DFT results

Task: estimate the DFT-r2SCAN result for an excess carbon atom in a-Mo₂C (in one cell, at the most stable site, with nearby atoms Mo 2.06, Mo 2.09, Mo 2.11, Mo 2.13, Mo 2.13, Mo 2.23 Å away) (remark: a learned potential made the glass).
Answer: C vibrational frequency (frozen host, lowest of three modes) 592 1/cm, ν2 of C (fixed host, ν1 ≤ ν2 ≤ ν3) 639 1/cm and highest of the three normal-mode frequencies of carbon in a rigid host 703 1/cm